DFT results

Zr₅Pb₃Se in P6₃/mcm, (112̄2) slab, Pb-terminated, with 2 Zr beneath by r2SCAN => Pb surface-atom displacement along the outward normal, referenced to the slab center 0.01 Å